BaCu2GeTe4 (P3121, No. 152); r²SCAN+rVV10; bulk modulus B: 39 GPa